Computed values

* Hg2Zn2Se3Te [R3m], S incorporated on the Te sublattice, 1 in every 4 substituted: r2SCAN cell parameter a 4.207 Å, unit-cell edge length c 41.92 Å, ⟨dNN⟩ (dopant site, 4-fold coordination) 2.563 Å, relative change in volume per atom -2.205 %
* Mg3YRhNi7 [Cm]: r2SCAN cell parameter a 8.367 Å, length of lattice vector b 4.831 Å, unit-cell edge length c 8.628 Å
* Ca2Au3Zn4Sn [C222], In substituting for Au (8-fold site), 1 in 9: r2SCAN cell parameter a 6.066 Å, length of lattice vector b 6.033 Å, unit-cell edge length c 11.32 Å, ⟨dNN⟩ (dopant site, 8-fold coordination) 2.920 Å, relative change in volume per atom 1.172 %
* zeta′-Au5Sn, Ga incorporated on the Au sublattice (next to 10 Au and 2 Sn), dopant: Ga, 5%: PBEsol cell parameter a 5.110 Å, unit-cell edge length c 14.23 Å, ⟨dNN⟩ (dopant site, 12-fold coordination) 2.924 Å, relative change in volume per atom 0.081 %
* LaScTiIr2 [I-4m2], Lu incorporated on the Sc sublattice, 1 in every 5 substituted: r2SCAN cell parameter a 4.306 Å, unit-cell edge length c 11.41 Å, ⟨dNN⟩ (dopant site, 4-fold coordination) 2.681 Å, relative change in volume per atom 0.859 %
* 1T'-TaTe2, Bi incorporated on the Te sublattice (site 3 of 3), 1 in every 18 substituted: r²SCAN+D3(BJ) cell parameter a 14.87 Å, length of lattice vector b 3.640 Å, unit-cell edge length c 9.437 Å, ⟨dNN⟩ (dopant site, 3-fold coordination) 2.896 Å, relative change in volume per atom -0.284 %
* BaW2O6 [C2/m], Mn incorporated on the W sublattice, 1 in every 8 substituted: r2SCAN cell parameter a 5.243 Å, length of lattice vector b 9.068 Å, unit-cell edge length c 5.757 Å, ⟨dNN⟩ (dopant site, 6-fold coordination) 2.165 Å, relative change in volume per atom 0.385 %
* HfV3O8 [Pmmm], In incorporated on the vanadium sublattice (site 1 of 3), 1 in every 9 substituted: r2SCAN cell parameter a 3.055 Å, length of lattice vector b 6.479 Å, unit-cell edge length c 6.511 Å, ⟨dNN⟩ (dopant site, 6-fold coordination) 2.136 Å, relative change in volume per atom 2.095 %
* Bi2Te3-type In2Te3 [R-3m], Se substituting for Te (6-fold site), 1 in 21: r²SCAN+D3(BJ) cell parameter a 4.251 Å, unit-cell edge length c 29.35 Å, ⟨dNN⟩ (dopant site, 6-fold coordination) 3.032 Å, relative change in volume per atom -0.719 %
* Cd3SnS4 [P4/mmm]: r2SCAN cell parameter a 3.929 Å, unit-cell edge length c 11.03 Å
* MoSi2-type Au2Al [I4/mmm], Ag incorporated on the Al sublattice, 1 in every 9 substituted: r2SCAN cell parameter a 3.318 Å, unit-cell edge length c 9.012 Å, ⟨dNN⟩ (dopant site, 14-fold coordination) 2.975 Å, relative change in volume per atom 0.982 %
* defect chalcopyrite ZnAl2Te4, Hg incorporated on the Zn sublattice, 1 in every 5 substituted: HSE06 cell parameter a 6.068 Å, unit-cell edge length c 11.88 Å, ⟨dNN⟩ (dopant site, 4-fold coordination) 2.828 Å, relative change in volume per atom 1.136 %
* rhombohedral Sb2Te3 [R-3m], Mn incorporated on the Sb sublattice, 1 in every 14 substituted: r²SCAN+rVV10 cell parameter a 4.254 Å, unit-cell edge length c 30.86 Å, ⟨dNN⟩ (dopant site, 6-fold coordination) 2.924 Å, relative change in volume per atom -1.681 %
* Ba2LaTaO6 [R-3], Sr incorporated on the La sublattice, 1 in every 4 substituted: r2SCAN cell parameter a 6.166 Å, unit-cell edge length c 14.80 Å, ⟨dNN⟩ (dopant site, 6-fold coordination) 2.431 Å, relative change in volume per atom 0.237 %
* Ti6PtSn2 [P-62m], Pb substituting for Sn, 1 in 6: r2SCAN cell parameter a 7.559 Å, unit-cell edge length c 3.314 Å, ⟨dNN⟩ (dopant site, 9-fold coordination) 2.893 Å, relative change in volume per atom 0.552 %
* Pt2NiCu3 [C2/m]: r2SCAN cell parameter a 8.617 Å, length of lattice vector b 2.675 Å, unit-cell edge length c 7.249 Å
* TiRuNiAl [F-43m], Cu substituting for Ni, 1 in 8: r2SCAN cell parameter a 5.968 Å, ⟨dNN⟩ (dopant site, 8-fold coordination) 2.589 Å, relative change in volume per atom 0.449 %
* MgCd2S2Se [Cm]: HSE06 cell parameter a 15.38 Å, length of lattice vector b 4.178 Å, unit-cell edge length c 9.931 Å
* ZnTe [Pmmn], Cd incorporated on the Zn sublattice (site 1 of 2), 1 in every 12 substituted: PBEsol cell parameter a 4.313 Å, length of lattice vector b 13.28 Å, unit-cell edge length c 6.519 Å, ⟨dNN⟩ (dopant site, 4-fold coordination) 2.769 Å, relative change in volume per atom 2.023 %
* AgCu8In3 [P3m1]: r2SCAN cell parameter a 5.004 Å, unit-cell edge length c 7.914 Å
* CaNi3CuB [P6/mmm], Au substituting for Cu, 1 in 6: r2SCAN cell parameter a 5.070 Å, unit-cell edge length c 6.830 Å, ⟨dNN⟩ (dopant site, 6-fold coordination) 2.569 Å, relative change in volume per atom 1.518 %
* TaMo3CN3 [P3m1], Cl incorporated on the C sublattice, 1 in every 4 substituted: r2SCAN cell parameter a 2.905 Å, unit-cell edge length c 11.59 Å, ⟨dNN⟩ (dopant site, 6-fold coordination) 2.345 Å, relative change in volume per atom 2.499 %
* ordered CoAs0.25Sb0.75 [Pmm2], Ga incorporated on the Sb sublattice (site 2 of 3), 1 in every 12 substituted: r2SCAN cell parameter a 3.748 Å, length of lattice vector b 5.117 Å, unit-cell edge length c 6.508 Å, ⟨dNN⟩ (dopant site, 6-fold coordination) 2.518 Å, relative change in volume per atom -1.153 %
* Zr2W2C3 [R-3m], Mo incorporated on the W sublattice, 1 in every 8 substituted: r2SCAN cell parameter a 3.165 Å, unit-cell edge length c 30.68 Å, ⟨dNN⟩ (dopant site, 3-fold coordination) 2.141 Å, relative change in volume per atom 0.056 %
* Ru8SeCl19Br4 [Amm2]: r²SCAN+D3(BJ) cell parameter a 10.54 Å, length of lattice vector b 11.32 Å, unit-cell edge length c 12.42 Å
* Cr3GaC2 [P63/mmc]: PBEsol cell parameter a 2.861 Å, unit-cell edge length c 16.98 Å
* ScTiCo2 [P4/mmm]: PBEsol cell parameter a 2.985 Å, unit-cell edge length c 6.135 Å
* HfTiInAl [P4mm], Zr substituting for Hf, 1 in 8: r2SCAN cell parameter a 2.975 Å, unit-cell edge length c 8.490 Å, ⟨dNN⟩ (dopant site, 12-fold coordination) 3.036 Å, relative change in volume per atom 0.200 %
* Hf4GaSnN2 [P-6m2]: r2SCAN cell parameter a 3.225 Å, unit-cell edge length c 14.18 Å
* EuRhAl4Si2 [P4/mmm], Pd incorporated on the Rh sublattice, 1 in every 4 substituted: PBEsol cell parameter a 4.157 Å, unit-cell edge length c 8.169 Å, ⟨dNN⟩ (dopant site, 8-fold coordination) 2.528 Å, relative change in volume per atom 0.336 %
* Ba2In7Al [P-4m2]: r2SCAN cell parameter a 4.947 Å, unit-cell edge length c 12.04 Å
* In2SiS3 [P-1]: rVV10 cell parameter a 6.484 Å, length of lattice vector b 6.711 Å, unit-cell edge length c 8.292 Å, ρ 3.741 g/cc, avg. NN distance rNN 2.400 Å, average interlayer spacing 5.845 Å